a fit to the RPA's screening (on r2SCAN's bands) gives Ba2Sr2AsPH2 [P21/m] an inverse screening length of 1.17 Å⁻¹. r2SCAN with the gap of G0W0 from r2SCAN, with independent particles gives monoclinic SrTa2N4 [P2_1] (gap: G0W0, wavelength: 193, period: 100, width: 30, height: 150) an optical constant n of the film at a wavelength of 193 nm of 2.23 and a film k at 193 nm of 1.21.